First-principles data

1. calcite-type ScBO3 in R-3c, (01-12) surface: r2SCAN surface energy 1.13 J/m2